compound; system; theory; remark; effective coordination number of Na; largest displacement of Na from its ideal site [Å]; mean bond length of Ti [Å]; shortest bond of Ti [Å]; effective coordination number of Ti; largest displacement of Ti from its ideal site [Å]
SrTiO3 (perovskite, 8 f.u. cell, 4 Na in place of Sr, 4 Nb in place of Ti); one quasi-random cell, stress-free, space group P1; r2SCAN+rVV10; not checked against measurements; 8.4; 0.44; 1.934; 1.792; 5.3; 0.22